Calculated properties

At the r2SCAN+rVV10 level, NiSe4 [R-3, #148] shows an energy of formation of -0.07 eV per atom.